Task: estimate the r2SCAN+rVV10 result for Ba4OCl6 (P63mc).
Answer: m_e* in the ab plane 0.66 m₀ and electron mass parallel to the c-axis 0.44 m₀

Task: estimate the r2SCAN result for KPH2S2 (C2/c).
Answer: effective mass of electrons at an angle of 2° to the crystallographic a axis 0.59 m₀, effective mass of electrons along the crystallographic b axis 0.65 m₀ and electron effective mass m_e* at 2° from the (001) normal 3.2 m₀